Computed values

ωB97M-V/C-PCM//B3LYP-D4 gives the aqueous cleavage of the Si-N bond of SiCl(OH)2-NHSiH3 (a cluster model of nitride with leftover Cl) by acid hydrolysis with H3O⁺ (3 additional explicit water molecules, 1 M etchant, associative pathway, not the lowest path found) (remark: this method missed its lab check; ωB97M-V's Si-N barriers are far below those from measured etch rates) an overall free-energy barrier ΔG‡ (25 °C, largest climb from the reactants or any earlier minimum) of 68.3 kJ mol⁻¹.
LC-ωPBE-D3(BJ)/SMD//B3LYP-D4 gives the aqueous cleavage of the Si-N bond of SiH-NH at a corner of the cage Si4(NH)6, whose other corners bear H (a cluster model of silicon nitride) by OH⁻ (3 further explicit waters, etchant at 1 mol/L, associative path) (remark: this method missed its lab check; ωB97M-V's Si-N barriers are far below those from measured etch rates) an overall free-energy barrier ΔG‡ (25 °C, largest climb from the reactants or any earlier minimum) of 49.1 kJ mol⁻¹ and a log10 of the Eyring rate constant per bond (s⁻¹) at 25 °C and 1 M etchant of 4.2.
PBE0-D3(BJ)/SMD//B3LYP-D4 predicts that H$_{3}$PO$_{4}$ attack on cluster-modeled low-k organosilicate (Si(OSiH$_{3}$)(CH$_{3}$)$_{2}$-OSiH$_{3}$) in water with Si-O bond rupture (3 extra explicit H2O, [etchant] = 1 M, direct route, no adduct) (remark: this method missed its lab check) has an overall free-energy barrier ΔG‡ (25 °C, largest climb from the reactants or any earlier minimum) of 94.3 kJ mol⁻¹ and a log10 of the Eyring rate constant per bond (s⁻¹) at 25 °C and 1 M etchant of -3.7.
ωB97M-V/SMD//B3LYP-D4 gives the aqueous cleavage of the Ge-F bond of [GeF5-F]²⁻ by water (3 further explicit waters, in pure water, dissociative path) (remark: this method missed its lab check; continuum solvation is poor at so high a charge) an overall free-energy barrier ΔG‡ (25 °C, largest climb from the reactants or any earlier minimum) of 93.8 kJ mol⁻¹ and a log10 of the pseudo-first-order Eyring rate constant per bond in s⁻¹ at 25 °C in pure water of -3.6.
ωB97M-V/SMD//B3LYP-D4 gives Ge–H bond scission by HF$_{2}$⁻(aq) in the GeH(GeH$_{3}$)$_{2}$-H cluster model of germanium (1 further explicit water, etchant at 1 mol/L, direct path with no adduct) (remark: this method missed its lab check; with so few waters the separated reactants lie too high, so the etchant seems too reactive; ωB97M-V's barriers for Ge and SiGe are far above those from measured etch rates) an overall free-energy barrier ΔG‡ (25 °C, largest climb from the reactants or any earlier minimum) of 134.6 kJ mol⁻¹, a log10 of the Eyring rate constant per bond (s⁻¹) at 25 °C and 1 M etchant of -10.8 and an Eyring log(k$_{2}$/M⁻¹ s⁻¹) per bond at 25 °C and infinite dilution of -10.8.
DLPNO-CCSD(T)/CBS//B3LYP-D4 plus ωB97M-V/SMD solvation gives the breaking of the silicon-silicon bond in Si(OH)$_{3}$-SiH$_{3}$ (a molecular model of silicon) by the HF$_{2}$⁻ ion in water (no further explicit waters, etchant at 1 mol/L, associative path) (remark: this method missed its lab check; B3LYP-D4 and ωB97M-V disagree, so the saddle may be misplaced; with so few waters the separated reactants lie too high, so the etchant seems too reactive) an overall free-energy barrier ΔG‡ (25 °C, largest climb from the reactants or any earlier minimum) of 40.8 kJ mol⁻¹ and a log10 of the Eyring rate constant per bond (s⁻¹) at 25 °C and 1 M etchant of 5.6.
ωB97M-V/C-PCM//B3LYP-D4 gives the aqueous cleavage of the Si-H bond of Si(SiH3)(PH2)(OH)-H (a cluster model of silicon with phosphorus) by HF (3 additional explicit water molecules, 1 M etchant, associative pathway, not the lowest path found) (remark: this method missed its lab check; a structure keeps a stray imaginary mode) an overall free-energy barrier ΔG‡ (25 °C, largest climb from the reactants or any earlier minimum) of 78.3 kJ mol⁻¹.
ωB97M-V/SMD//B3LYP-D4 gives the aqueous cleavage of the Si-F bond of Si(OSiH3)2(OH)-F (a cluster model of fluorinated SiO2) by water (competing associative path, not the lowest found, 3 extra explicit waters, pure water) (remark: this method missed its lab check) an overall free-energy barrier ΔG‡ (25 °C, largest climb from the reactants or any earlier minimum) of 73.4 kJ mol⁻¹.
LC-ωPBE-D3(BJ)/SMD//B3LYP-D4 gives F⁻-induced Si–O bond scission in the SiO$_{2}$ model cluster Si(OH)$_{3}$-OSiH$_{3}$ in water (6 additional explicit water molecules, 1 M etchant, associative mechanism) (remark: this method missed its lab check) an overall free-energy barrier ΔG‡ (25 °C, largest climb from the reactants or any earlier minimum) of 66.4 kJ mol⁻¹ and a log10 of the Eyring rate constant per bond (s⁻¹) at 25 °C and 1 M etchant of 1.2.
r2SCAN-D4/SMD//B3LYP-D4 gives the attack of HF$_{2}$⁻ on Si(OH)$_{3}$-CH$_{2}$SiH$_{3}$ (a cluster representing SiC or SiCO) with Si–C cleavage in water (1 further explicit water, etchant at 1 mol/L, associative path) (remark: this method missed its lab check; B3LYP-D4 and ωB97M-V disagree, so the saddle may be misplaced; with so few waters the separated reactants lie too high, so the etchant seems too reactive) an overall free-energy barrier ΔG‡ (25 °C, largest climb from the reactants or any earlier minimum) of 122.9 kJ mol⁻¹ and a log10 of the Eyring rate constant per bond (s⁻¹) at 25 °C and 1 M etchant of -8.7.
r2SCAN-D4/SMD//B3LYP-D4 gives the aqueous cleavage of the Ga-O bond of Ga(OH)2(H2O)-OIn(OH)2(H2O) (a cluster model of an oxide of In, Ga, Zn or Sn, such as IGZO or ITO) by H2O2 (keeping its O-O bond) (3 further explicit waters, etchant at 1 mol/L, a path on which the metal first binds the new group) (remark: this method missed its lab check; the metal has fewer neighbors than in many solids, so may react far more easily than its film; the metal may hold too few waters; ωB97M-V's barriers on metals are below measured ones; forms with a further bridge, which can be much lower, were left out) an overall free-energy barrier ΔG‡ (25 °C, largest climb from the reactants or any earlier minimum) of 33.6 kJ mol⁻¹ and a log10 of the Eyring rate constant per bond (s⁻¹) at 25 °C and 1 M etchant of 6.9.
PBE0-D3(BJ)/SMD//B3LYP-D4 gives F⁻-induced Si–Ge bond scission in the SiGe model cluster SiH$_{2}$F-GeH$_{3}$ in water (3 additional explicit water molecules, 1 M etchant, associative mechanism) (remark: this method missed its lab check; ωB97M-V's barriers for Ge and SiGe are far above those from measured etch rates) an overall free-energy barrier ΔG‡ (25 °C, largest climb from the reactants or any earlier minimum) of 53.6 kJ mol⁻¹ and a log10 of the Eyring rate constant per bond (s⁻¹) at 25 °C and 1 M etchant of 3.4.
PBE0-D3(BJ)/SMD//B3LYP-D4 gives the aqueous cleavage of the Si-Si bond of Si(OH)3-SiH2OH (a cluster model of silicon) by HF (3 further explicit waters, etchant at 1 mol/L, associative path) (remark: this method missed its lab check) an overall free-energy barrier ΔG‡ (25 °C, largest climb from the reactants or any earlier minimum) of 80.8 kJ mol⁻¹ and a log10 of the Eyring rate constant per bond (s⁻¹) at 25 °C and 1 M etchant of -1.4.
LC-ωPBE-D3(BJ)/SMD//B3LYP-D4 gives HF$_{2}$⁻ attack on a Ge(OH)F$_{2}$-OGe(OH)$_{3}$ cluster representing GeO$_{2}$ with Ge–O bond rupture in aqueous medium (3 additional explicit water molecules, 1 M etchant, associative mechanism) (remark: this method missed its lab check) a Gibbs free energy of activation ΔG‡ at 25 °C for the greatest climb from the reactants or any previously reached minimum (whether or not on the path) of 38.2 kJ mol⁻¹ and a log10 of the Eyring rate constant per bond (s⁻¹) at 25 °C and 1 M etchant of 6.1.
LC-ωPBE-D3(BJ)/SMD//B3LYP-D4 predicts that the aqueous cleavage of the Si-O bond of Si(OSiH3)2(CH3)-OSiH3 (a cluster model of a low-k organosilicate) by water (helped by F⁻) (3 additional explicit water molecules, 1 M etchant, associative mechanism) (remark: this method missed its lab check) has an overall free-energy barrier ΔG‡ (25 °C, largest climb from the reactants or any earlier minimum) of 109.9 kJ mol⁻¹ and a log10 of the Eyring rate constant per bond (s⁻¹) at 25 °C and 1 M etchant of -6.5.
r2SCAN-D4/SMD//B3LYP-D4 gives H$_{2}$SO$_{4}$-induced splitting of Si(OSiH$_{3}$)$_{2}$(OH)-OSiH$_{3}$ (SiO$_{2}$ model cluster) at its Si–O bond under aqueous conditions (microsolvated by 3 additional H2O, c(preassociated etchant) = 1 mol/L, associative path) (remark: this method missed its lab check) an overall free-energy barrier ΔG‡ (25 °C, largest climb from the reactants or any earlier minimum) of 70.1 kJ mol⁻¹ and a log10 of the Eyring rate constant per bond (s⁻¹) at 25 °C and 1 M preassociated etchant of 0.5.
LC-ωPBE-D3(BJ)/SMD//B3LYP-D4 gives the aqueous Si(OH)$_{3}$-CH$_{2}$SiH$_{3}$ + F⁻ reaction (Si-C cleavage, SiC or SiCO cluster model) (2 additional explicit water molecules, 1 M etchant, associative mechanism) (remark: this method missed its lab check) an overall free-energy barrier ΔG‡ (25 °C, largest climb from the reactants or any earlier minimum) of 135.9 kJ mol⁻¹ and a log10 of the Eyring rate constant per bond (s⁻¹) at 25 °C and 1 M etchant of -11.0.
ωB97M-V/SMD//B3LYP-D4 gives the aqueous cleavage of the Si-N bond of Si(NHSiH3)2(OH)-NHSiH3 (a cluster model of silicon nitride) by water (helped by H2PO4⁻) (3 further explicit waters, etchant at 1 mol/L, associative path) (remark: this method missed its lab check; ωB97M-V's Si-N barriers are far below those from measured etch rates) an overall free-energy barrier ΔG‡ (25 °C, largest climb from the reactants or any earlier minimum) of 75.9 kJ mol⁻¹, a log10 of the Eyring rate constant per bond (s⁻¹) at 25 °C and 1 M etchant of -0.5 and an Eyring log(k$_{2}$/M⁻¹ s⁻¹) per bond at 25 °C and infinite dilution of -0.5.